According to DFT-PBE, Si_Bi in a sheet of bismuth telluride (Si doping level: 7.14%) has a cell spin magnetic moment of 0.984 Bohr magnetons and a maximum local spin moment of 0.157 Bohr magnetons.
At the PW91 level, PdNi in No. 166 shows a mean density of states in a window of roughly ±0.2 eV centred on E_F of 1.537 states/eV per atom, a mean Fermi velocity ⟨v_F⟩ of 2.948 10⁵ m/s, a near-E_F spin polarization of -78.86 % and a maximum local spin moment of 0.822 Bohr magnetons.